Relaxed structures from a DFT study of the reaction Si2H6(g) → SiH3* + SiH3* (dissociative adsorption; SiH3 goes to the Ga adatom and SiH3 to the N rest atom) at an adatom and the nearest rest atom (bare Ga and bare N) on clean GaN(000-1)-2×2 with Ga adatoms

They can include metastable forms and reference structures, such as a clean host or a free molecule. Learned potentials proposed many of the starting structures, and made any amorphous part.

A slab (Ga51H24N51Si2), relaxed in r2SCAN+rVV10 with the first 45 atoms held:
128
Lattice="11.0051 0 0 -5.5026 9.5307 0 0 0 27.5" pbc="T T F"
H 0.884 0.057 6
H 2.359 0.795 6
H 7.762 2.325 6
H 6.386 3.234 6
H 7.861 3.972 6
H 2.26 5.502 6
H 0.884 6.411 6
H 2.359 7.149 6
H -3.243 8.679 6
N 1.834 0 6.337
N 7.337 3.177 6.337
N 1.834 6.354 6.337
H 7.337 0 6.707
H -0.917 1.588 6.707
H 4.586 1.588 6.707
H 1.834 3.177 6.707
H -0.917 4.765 6.707
H 4.585 4.765 6.707
H -3.668 6.354 6.707
H -0.917 7.942 6.707
H 4.585 7.942 6.707
Ga 1.834 0 8.277
Ga 7.337 0 8.277
Ga -0.917 1.588 8.277
Ga 4.586 1.588 8.277
Ga 1.834 3.177 8.277
Ga 7.337 3.177 8.277
Ga -0.917 4.765 8.277
Ga 4.585 4.765 8.277
Ga -3.668 6.354 8.277
Ga 1.834 6.354 8.277
Ga -0.917 7.942 8.277
Ga 4.585 7.942 8.277
N 3.668 0 8.915
N 9.171 0 8.915
N 0.917 1.588 8.915
N 6.42 1.588 8.915
N -1.834 3.177 8.915
N 3.668 3.177 8.915
N 0.917 4.765 8.915
N 6.42 4.765 8.915
N -1.834 6.354 8.915
N 3.668 6.354 8.915
N -4.585 7.942 8.915
N 0.917 7.942 8.915
Ga 9.169 0.005 10.853
Ga 0.919 1.586 10.854
Ga 6.428 1.59 10.866
Ga 3.664 3.182 10.853
Ga 9.166 3.172 10.866
Ga 0.925 4.767 10.867
Ga 6.421 4.763 10.854
Ga 3.663 6.347 10.866
Ga -1.837 6.358 10.854
Ga -4.577 7.944 10.867
Ga 0.918 7.94 10.854
Ga -1.841 9.525 10.865
N 1.829 0.01 11.526
N -0.904 1.589 11.515
N 4.585 1.587 11.465
N 1.828 3.166 11.52
N 7.332 3.187 11.52
N -0.916 4.765 11.471
N 4.597 4.764 11.518
N 7.331 6.343 11.517
N 1.828 6.363 11.522
N -0.906 7.943 11.517
N 4.587 7.94 11.467
N 1.828 9.52 11.514
Ga 4.585 1.588 13.385
Ga -0.917 4.763 13.396
Ga 4.585 7.944 13.39
Ga 1.82 0.024 13.48
Ga -0.893 1.589 13.469
Ga 1.821 3.152 13.475
Ga 7.326 3.201 13.472
Ga 4.612 4.764 13.472
Ga 7.324 6.331 13.47
Ga 1.821 6.375 13.474
Ga -0.891 7.943 13.469
Ga 1.823 9.508 13.467
N 3.672 0.006 14.039
N 6.412 1.589 14.021
N -1.832 3.179 14.034
N 3.672 3.169 14.041
N 0.916 4.763 14.038
N -1.832 6.353 14.034
N 3.67 6.355 14.032
N 6.417 7.942 14.033
N 3.671 9.528 14.028
N 0.913 1.589 14.277
N 6.42 4.766 14.267
N 0.916 7.941 14.264
Ga 6.318 1.588 15.935
Ga 3.732 0.104 15.956
Ga 3.733 3.07 15.959
Ga -1.783 3.276 15.958
Ga 0.793 4.761 15.958
Ga -1.77 6.248 15.954
Ga 3.733 6.463 15.951
Ga 6.292 7.944 15.951
Ga 3.717 9.434 15.952
Ga 0.926 7.954 16.343
Ga 0.9 1.587 16.364
Ga 6.427 4.756 16.351
N -0.919 4.761 16.647
N 4.581 7.95 16.646
N 7.392 0.11 16.71
N 4.605 1.585 16.668
N 9.952 1.588 16.745
N 7.395 3.069 16.723
N 1.9 3.275 16.733
N 4.468 4.767 16.719
N 1.894 6.252 16.719
N -3.61 6.458 16.719
N -1.035 7.946 16.728
N -3.609 9.429 16.717
Ga 8.239 1.588 17.688
Ga 2.754 4.773 17.658
Ga -2.758 7.939 17.655
H 3.414 0.75 19.041
H 4.485 3.048 19.037
H 7.675 1.477 19.443
Si 4.396 1.691 19.62
H 1.176 8.821 19.575
Si 6.478 0.679 20.039
H 3.96 1.889 21.043
H 6.823 0.776 21.483

A slab (Ga51H24N51Si2), relaxed in r2SCAN+rVV10 with the first 45 atoms held:
128
Lattice="11.0051 0 0 -5.5026 9.5307 0 0 0 27.5" pbc="T T F"
H 0.884 0.057 6
H 2.359 0.795 6
H 7.762 2.325 6
H 6.386 3.234 6
H 7.861 3.972 6
H 2.26 5.502 6
H 0.884 6.411 6
H 2.359 7.149 6
H -3.243 8.679 6
N 1.834 0 6.337
N 7.337 3.177 6.337
N 1.834 6.354 6.337
H 7.337 0 6.707
H -0.917 1.588 6.707
H 4.586 1.588 6.707
H 1.834 3.177 6.707
H -0.917 4.765 6.707
H 4.585 4.765 6.707
H -3.668 6.354 6.707
H -0.917 7.942 6.707
H 4.585 7.942 6.707
Ga 1.834 0 8.277
Ga 7.337 0 8.277
Ga -0.917 1.588 8.277
Ga 4.586 1.588 8.277
Ga 1.834 3.177 8.277
Ga 7.337 3.177 8.277
Ga -0.917 4.765 8.277
Ga 4.585 4.765 8.277
Ga -3.668 6.354 8.277
Ga 1.834 6.354 8.277
Ga -0.917 7.942 8.277
Ga 4.585 7.942 8.277
N 3.668 0 8.915
N 9.171 0 8.915
N 0.917 1.588 8.915
N 6.42 1.588 8.915
N -1.834 3.177 8.915
N 3.668 3.177 8.915
N 0.917 4.765 8.915
N 6.42 4.765 8.915
N -1.834 6.354 8.915
N 3.668 6.354 8.915
N -4.585 7.942 8.915
N 0.917 7.942 8.915
Ga 9.168 0.004 10.854
Ga 0.919 1.586 10.854
Ga 6.427 1.59 10.867
Ga 3.665 3.181 10.854
Ga 9.165 3.171 10.866
Ga 0.925 4.767 10.867
Ga 6.421 4.763 10.854
Ga 3.663 6.348 10.866
Ga -1.837 6.359 10.854
Ga -4.578 7.944 10.867
Ga 0.919 7.939 10.854
Ga -1.839 9.525 10.866
N 1.829 0.01 11.522
N -0.905 1.588 11.516
N 4.587 1.587 11.469
N 1.828 3.166 11.515
N 7.331 3.186 11.522
N -0.917 4.764 11.466
N 4.598 4.766 11.515
N 7.33 6.343 11.515
N 1.829 6.364 11.521
N -0.904 7.943 11.517
N 4.586 7.941 11.469
N 1.828 9.52 11.517
Ga 4.585 1.591 13.392
Ga -0.916 4.764 13.389
Ga 4.583 7.939 13.393
Ga 1.821 0.024 13.475
Ga -0.89 1.587 13.47
Ga 1.823 3.155 13.47
Ga 7.324 3.198 13.474
Ga 4.608 4.765 13.469
Ga 7.324 6.332 13.469
Ga 1.824 6.375 13.475
Ga -0.889 7.942 13.47
Ga 1.821 9.506 13.472
N 3.671 0.002 14.034
N 6.416 1.587 14.036
N -1.833 3.178 14.033
N 3.672 3.174 14.033
N 0.912 4.765 14.026
N -1.833 6.351 14.029
N 3.672 6.356 14.038
N 6.417 7.943 14.032
N 3.67 9.527 14.034
N 0.917 1.589 14.268
N 6.419 4.765 14.265
N 0.918 7.941 14.271
Ga 0.801 4.762 15.945
Ga -1.772 6.246 15.948
Ga 3.731 0.111 15.953
Ga 6.295 1.586 15.955
Ga 3.724 3.085 15.957
Ga -1.773 3.284 15.953
Ga 3.728 6.444 15.964
Ga 6.295 7.943 15.951
Ga 3.73 9.42 15.954
Ga 6.408 4.764 16.337
Ga 0.922 1.601 16.352
Ga 0.923 7.931 16.356
N -0.914 4.766 16.645
N 7.395 0.1 16.722
N 4.583 1.595 16.652
N 9.97 1.587 16.719
N 7.394 3.074 16.721
N 1.893 3.286 16.722
N 1.895 6.241 16.731
N -3.609 6.457 16.71
N -1.034 7.943 16.717
N 4.584 7.936 16.651
N -3.61 9.43 16.719
N 4.461 4.763 16.754
Ga -2.749 7.943 17.648
Ga 8.256 1.587 17.653
Ga 2.721 4.761 17.689
H 4.32 2.716 19.242
H 5.411 6.696 19.251
H 7.064 4.883 19.351
H 2.901 4.637 19.522
Si 5.885 5.505 19.997
Si 4.164 3.922 20.091
H 6.236 5.878 21.394
H 3.679 3.568 21.452

A slab (Ga51H24N51Si2), relaxed in r2SCAN+rVV10 with the first 45 atoms held:
128
Lattice="11.0051 0 0 -5.5026 9.5307 0 0 0 27.5" pbc="T T F"
H 0.884 0.057 6
H 2.359 0.795 6
H 7.762 2.325 6
H 6.386 3.234 6
H 7.861 3.972 6
H 2.26 5.502 6
H 0.884 6.411 6
H 2.359 7.149 6
H -3.243 8.679 6
N 1.834 0 6.337
N 7.337 3.177 6.337
N 1.834 6.354 6.337
H 7.337 0 6.707
H -0.917 1.588 6.707
H 4.586 1.588 6.707
H 1.834 3.177 6.707
H -0.917 4.765 6.707
H 4.585 4.765 6.707
H -3.668 6.354 6.707
H -0.917 7.942 6.707
H 4.585 7.942 6.707
Ga 1.834 0 8.277
Ga 7.337 0 8.277
Ga -0.917 1.588 8.277
Ga 4.586 1.588 8.277
Ga 1.834 3.177 8.277
Ga 7.337 3.177 8.277
Ga -0.917 4.765 8.277
Ga 4.585 4.765 8.277
Ga -3.668 6.354 8.277
Ga 1.834 6.354 8.277
Ga -0.917 7.942 8.277
Ga 4.585 7.942 8.277
N 3.668 0 8.915
N 9.171 0 8.915
N 0.917 1.588 8.915
N 6.42 1.588 8.915
N -1.834 3.177 8.915
N 3.668 3.177 8.915
N 0.917 4.765 8.915
N 6.42 4.765 8.915
N -1.834 6.354 8.915
N 3.668 6.354 8.915
N -4.585 7.942 8.915
N 0.917 7.942 8.915
Ga 9.168 0.005 10.854
Ga 0.919 1.586 10.854
Ga 6.427 1.59 10.866
Ga 3.666 3.181 10.854
Ga 9.165 3.171 10.866
Ga 0.925 4.767 10.867
Ga 6.421 4.763 10.854
Ga 3.663 6.348 10.866
Ga -1.837 6.359 10.853
Ga -4.578 7.945 10.866
Ga 0.919 7.939 10.854
Ga -1.839 9.525 10.866
N 1.829 0.01 11.522
N -0.905 1.588 11.517
N 4.587 1.586 11.469
N 1.828 3.166 11.515
N 7.331 3.186 11.522
N -0.917 4.763 11.467
N 4.598 4.766 11.515
N 7.33 6.343 11.516
N 1.829 6.364 11.522
N -0.904 7.943 11.517
N 4.586 7.941 11.469
N 1.828 9.52 11.518
Ga 4.585 1.59 13.392
Ga -0.916 4.765 13.389
Ga 4.583 7.939 13.393
Ga 1.821 0.024 13.474
Ga -0.89 1.587 13.47
Ga 1.823 3.155 13.469
Ga 7.324 3.198 13.473
Ga 4.608 4.766 13.468
Ga 7.324 6.332 13.468
Ga 1.823 6.375 13.475
Ga -0.889 7.943 13.47
Ga 1.821 9.506 13.472
N 3.67 0.003 14.035
N 6.416 1.587 14.036
N -1.833 3.178 14.033
N 3.671 3.174 14.031
N 0.912 4.765 14.027
N -1.833 6.352 14.029
N 3.671 6.356 14.038
N 6.416 7.943 14.032
N 3.67 9.528 14.034
N 0.917 1.589 14.268
N 6.419 4.765 14.264
N 0.918 7.941 14.272
Ga 0.801 4.761 15.946
Ga -1.772 6.245 15.948
Ga 3.731 0.111 15.954
Ga 6.294 1.587 15.955
Ga 3.723 3.086 15.954
Ga -1.773 3.284 15.953
Ga 3.728 6.444 15.963
Ga 6.294 7.943 15.951
Ga 3.731 9.42 15.954
Ga 6.407 4.765 16.335
Ga 0.923 1.601 16.352
Ga 0.923 7.93 16.358
N -0.914 4.766 16.644
N 7.395 0.101 16.723
N 4.582 1.596 16.651
N 9.969 1.587 16.719
N 7.393 3.074 16.721
N 1.893 3.286 16.722
N 4.461 4.764 16.749
N 1.895 6.24 16.734
N -3.609 6.457 16.71
N -1.035 7.943 16.718
N 4.584 7.936 16.652
N -3.61 9.429 16.72
Ga -2.75 7.941 17.648
Ga 8.257 1.587 17.653
Ga 2.724 4.76 17.69
H 4.427 2.756 19.131
H 5.409 6.728 19.224
H 2.942 4.615 19.517
H 7.134 4.999 19.477
Si 4.235 3.913 20.039
Si 5.884 5.574 20.027
H 3.776 3.476 21.385
H 6.118 5.987 21.437

A slab (Ga51H24N51Si2), relaxed in r2SCAN+rVV10 with the first 45 atoms held:
128
Lattice="11.0051 0 0 -5.5026 9.5307 0 0 0 27.5" pbc="T T F"
H 0.884 0.057 6
H 2.359 0.795 6
H 7.762 2.325 6
H 6.386 3.234 6
H 7.861 3.972 6
H 2.26 5.502 6
H 0.884 6.411 6
H 2.359 7.149 6
H -3.243 8.679 6
N 1.834 0 6.337
N 7.337 3.177 6.337
N 1.834 6.354 6.337
H 7.337 0 6.707
H -0.917 1.588 6.707
H 4.586 1.588 6.707
H 1.834 3.177 6.707
H -0.917 4.765 6.707
H 4.585 4.765 6.707
H -3.668 6.354 6.707
H -0.917 7.942 6.707
H 4.585 7.942 6.707
Ga 1.834 0 8.277
Ga 7.337 0 8.277
Ga -0.917 1.588 8.277
Ga 4.586 1.588 8.277
Ga 1.834 3.177 8.277
Ga 7.337 3.177 8.277
Ga -0.917 4.765 8.277
Ga 4.585 4.765 8.277
Ga -3.668 6.354 8.277
Ga 1.834 6.354 8.277
Ga -0.917 7.942 8.277
Ga 4.585 7.942 8.277
N 3.668 0 8.915
N 9.171 0 8.915
N 0.917 1.588 8.915
N 6.42 1.588 8.915
N -1.834 3.177 8.915
N 3.668 3.177 8.915
N 0.917 4.765 8.915
N 6.42 4.765 8.915
N -1.834 6.354 8.915
N 3.668 6.354 8.915
N -4.585 7.942 8.915
N 0.917 7.942 8.915
Ga 9.171 0.004 10.855
Ga 0.92 1.588 10.855
Ga 6.43 1.591 10.861
Ga 3.663 3.186 10.85
Ga 9.167 3.172 10.867
Ga 0.925 4.768 10.87
Ga 6.419 4.763 10.855
Ga 3.662 6.348 10.87
Ga -1.837 6.356 10.855
Ga -4.579 7.943 10.867
Ga 0.92 7.937 10.854
Ga -1.841 9.523 10.861
N 1.831 0.01 11.522
N -0.904 1.589 11.515
N 4.586 1.587 11.457
N 1.831 3.166 11.519
N 7.33 3.185 11.521
N -0.917 4.764 11.474
N 4.597 4.762 11.519
N 7.33 6.343 11.515
N 1.828 6.364 11.523
N -0.907 7.945 11.514
N 4.587 7.941 11.472
N 1.827 9.523 11.513
Ga 4.579 1.6 13.366
Ga -0.906 4.764 13.403
Ga 4.581 7.932 13.401
Ga 1.809 0.028 13.471
Ga -0.892 1.588 13.469
Ga 1.816 3.155 13.475
Ga 7.326 3.213 13.47
Ga 4.613 4.77 13.476
Ga 7.326 6.331 13.47
Ga 1.827 6.366 13.485
Ga -0.881 7.937 13.462
Ga 1.821 9.496 13.462
N 3.679 0.019 14.029
N 6.398 1.589 14.027
N 3.679 3.157 14.05
N 9.168 3.176 14.036
N 0.916 4.759 14.041
N -1.831 6.356 14.032
N 3.674 6.352 14.04
N -4.584 7.944 14.033
N 3.666 9.529 14.029
N 0.914 1.587 14.264
N 6.422 4.767 14.264
N 0.915 7.945 14.256
Ga 3.691 0.042 15.913
Ga 6.373 1.589 15.91
Ga 3.731 9.413 15.949
Ga 3.659 3.195 15.959
Ga -1.769 3.289 15.958
Ga 0.847 4.762 15.99
Ga -1.764 6.242 15.953
Ga 3.707 6.413 15.989
Ga 6.289 7.941 15.955
Ga 0.947 7.892 16.348
Ga 0.927 1.628 16.362
Ga 6.379 4.777 16.363
N -0.901 4.765 16.638
N 4.578 7.928 16.636
N 7.387 0.104 16.709
N 4.585 1.592 16.684
N 9.967 1.584 16.72
N 7.385 3.068 16.722
N 1.9 6.239 16.721
N -3.605 6.457 16.72
N -1.033 7.955 16.717
N -3.601 9.433 16.717
N 1.907 3.284 16.758
N 4.455 4.758 16.756
Ga 8.268 1.581 17.669
Ga -2.758 7.928 17.67
Ga 2.717 4.819 17.937
Si 4.613 1.56 18.429
H 3.859 0.395 18.976
H 6.003 1.439 18.96
H 4.027 2.785 19.02
Si 2.652 4.945 20.303
H 1.813 6.091 20.741
H 4.022 5.131 20.848
H 2.085 3.701 20.89
